* adsorbate-free Si(111)-2×2 surface with adatoms, band of the bend of SiH bonded to three Si (2 modes per cell) at the reacting site after the step SiH2Cl2(g) → SiHCl2* + H* (at an adatom and the nearest rest atom (bare Si and bare Si)), simulation cell of 1.5 nm²: GGA-PBEsol (remark: not checked against measurements; the product may have lower forms; rough, from few k-points) IR intensity per cell summed over both in-plane directions 570 km/mol
* β-Si3N4(0001) functionalized with NH2 at 6.0/nm² and NH at 6.0/nm², band of the antisymmetric N-H stretch of weakly hydrogen-bonded NH2 bonded to Si (the higher in wavenumber of 2 such; one mode per cell) at the reacting site after the step N-H* + HfI4 → N-HfI3* + HI, simulation cell of 1.5 nm²: GGA-PBEsol (remark: not checked against measurements; the product may have lower forms) IR band intensity per simulation cell (electric field along the surface normal) 11 km/mol
* (101) surface of α-cristobalite SiO2 with 4.9 Q³ silanols/nm², band of the bend of OH bonded to Si (the lower in wavenumber of 2 such; one mode per cell) at the reacting site before the step O-Ru(C5H5)* + H2O → O-Ru(OH)* + CpH (earlier: RuCp2 binds at O-H and loses Cp as CpH), simulation cell of 1.6 nm²: GGA-PBEsol (remark: not checked against measurements) IR band intensity per simulation cell (electric field along the surface normal) 84 km/mol
* pristine Mo(110), band of the antisymmetric Mo-O stretch of O bonded to C and three Mo (mixed with the skeletal bend at Mo bonded to 10 Mo and O; one mode per cell) at the reacting site before the step OMe* + H* → MeOH (earlier: MeOH dissociates at a bond to H), simulation cell of 1.1 nm²: GGA-PBEsol (remark: not checked against measurements) IR band intensity per simulation cell (electric field along the surface normal) 0.0 km/mol
* pristine Ru(0001), band of the antisymmetric C-H stretch of CH2 bonded to C and Zn (mixed with the antisymmetric C-H stretch of CH3 bonded to C; one mode per cell) at the reacting site before the step ZnEt* → Zn* + Et* (earlier: ZnEt2 dissociates at its bond to Et), simulation cell of 1.0 nm²: GGA-PBEsol (remark: not checked against measurements) IR band intensity per simulation cell (electric field along the surface normal) 0.0 km/mol
* hydroxylated α-Al2O3(0001) slab bearing 15.3 bridging OH per square nanometer of surface, band of the antisymmetric Si-C stretch of CH3 bonded to Si (one mode per cell) at the reacting site after the step O-H* + O-SiMe2(NMe2)* → (O)2SiMe2* + HNMe2 (earlier: SiMe2(NMe2)2 binds at O-H and loses NMe2 as HNMe2), simulation cell of 1.4 nm²: GGA-PBEsol (remark: not checked against measurements; the product may have lower forms) IR band intensity per simulation cell (electric field along the surface normal) 0.0 km/mol